First-principles data

formula, symmetry, case, method, remark, result
L12 TiPd3, "Pm-3m, no. 221", ε_biax = +1.2% in the (111) plane, HSE06, "doubtful: the average over energy may be far from the value at the Fermi level itself, and can even change the other way", DOS within ~0.2 eV of E_F 0.314 states/eV per atom; average electron speed at the Fermi level 3.095 10⁵ m/s
TiAsSe4, P2/m, on the lattice of TiAsS4, WC, -, DOS within ~0.2 eV of E_F 0.418 states/eV per atom
NaBaSrO6At, "F-43m, no. 216", -, PBEsol, -, mean atomic volume 14.7 Å³/atom
Mg2ZnO3, I4/mmm, +1% biaxial strain in the (100) plane, LDA, -, electron effective mass m* 0.28 mₑ
ScNbZn4, F-43m, -, PBEsol, -, DOS within ~0.2 eV of E_F 1.449 states/eV per atom
Ba2MnTaO6, Fm-3m, -, revTPSS, -, DOS within ~0.2 eV of E_F 0.176 states/eV per atom; degree of spin polarisation around E_F 100 %; maximum local spin moment 3.639 μ_B
gamma-brass Cu9In4, -, at 5 GPa, r2SCAN, without LO-TO splitting, top zone-centre optical mode 248 cm-1
Hf2WAl2Ga, "C2/m, no. 12", shear strain of +4.5% between the [001] and [010] directions, MS-B86bl, -, DOS within ~0.2 eV of E_F 0.613 states/eV per atom